{"compound": "Hf2MnAu", "space_group": "P4/mmm", "method": "TPSS", "ΔEf [eV/atom]": -0.4}